Y₃Cu₃Al₂In (Amm2, No. 38) by PET-OMat-S (machine-learned potential) → formation energy -0.45 eV/atom
V₃Mo₂ (R3̄m, No. 166) by r²SCAN+SOC → density of states within about 0.4 eV of the Fermi level 0.920 states/eV per atom
HfTiPdCu (P4mm, No. 99), (110) slab, 4.5 Å thick by r2SCAN → density of states within about 0.2 eV of the Fermi level 0.780 states/eV per atom
SiBi₄Te₇ (P3̄m1, No. 164) by r²SCAN+rVV10 → lattice constant a 4.334 Å, lattice constant c 24.41 Å
yttrium hexaboride (Pm3̄m, No. 221), Ba substitutional on Y, sublattice concentration 1/4 by N12 → substitution energy -0.09 eV
BaCuBSe₃ (C2/m, No. 12), (100) slab, 15.4 Å thick by r2SCAN → surface energy 0.36 J/m2
Sc₄CN (C2/m, No. 12), (010) slab, 8.1 Å thick by r²SCAN+D3(BJ) → work function 3.09 eV
TiNi2Si6 (P-3m1), Hf substituting for Ti, 1 in 4 by r²SCAN+SOC → substitution energy 0.08 eV
Ni₂MoGe₃ (Pmc2₁, No. 26), (010) slab, 8.8 Å thick by PBEsol → theoretical band gap 0.00 eV
MgNi2Sb (Fm-3m), (110) surface, 6.5 Å film by r²SCAN+rVV10 → work function 4.30 eV
SrPdAuAs2 (P4/nmm), (100) surface, 6.7 Å film by r2SCAN → surface energy 0.78 J/m2
Sc₂RuSn (P4/mmm, No. 123) by MACE-MPA-0 (machine-learned potential) → lowest optical phonon at the zone centre (negative if imaginary) 82.06 cm⁻¹
Cd4ZrSc3Bi4 (I-42m) by r2SCAN → theoretical band gap 0.00 eV
ordered CdS₀.₄Se₀.₄Te₀.₂ (Cm, No. 8), I substitutional on Te, sublattice concentration 1/4 by PBEsol (remark: doubtful: it relaxed to a cell whose proportions differ from the given one's by over 8%) → substitution energy 0.27 eV
LiRuBi₂O₆ (P2₁/c, No. 14), neutral Li vacancy defect, vs. pure elements, 40 atoms/cell by MACE-MPA-0+D3(BJ) (machine-learned potential) (remark: not the ground state) → formation energy 3.76 eV
manganese carbodiimide (R3̄m, No. 166) by r²SCAN+rVV10 → largest spin moment on one atom 4.326 μB
Ta3In (P4/mmm) by PET-OMat-S (machine-learned potential) → formation energy 0.06 eV/atom
SnTaVS6 (Cm), sheet, 2 layers by LDA (remark: doubtful) → work function 5.99 eV
Na2SO3 (P-3), neutral O interstitial, 36-atom cell by r2SCAN → largest shift of a host atom 0.637 Å
AuCu₈, slab cut parallel to the (101) plane, t_film ≈ 10 Å, surface ∥ parent {311}_cubic, outermost Cu → Mn by r2SCAN → work function 3.68 eV
InGa2AlS6 (C2/c), neutral In-on-Al antisite, 40-atom cell, from the pure elements by vdW-DF (remark: doubtful: it includes the strain energy of another functional's geometry) → formation energy 1.99 eV
Al2Ga3P2As3 (Cm) by PBEsol → formation energy -0.40 eV/atom
FeZn2Al6 (P31m), Mg substituting for Zn, 1 in 12 by SevenNet-l3i5 (machine-learned potential) → substitution energy 0.57 eV
ordered Sc₀.₅In₀.₂₅Al₀.₂₅N (P4/mmm, No. 123) by MACE-MPA-0+D3(BJ) (machine-learned potential) → shear modulus (Hill average) 133.8 GPa, Young's modulus (Hill average) 331.5 GPa, elastic constant C11 414.2 GPa, elastic constant C12 95.66 GPa, elastic constant C13 127.5 GPa, elastic constant C33 370.8 GPa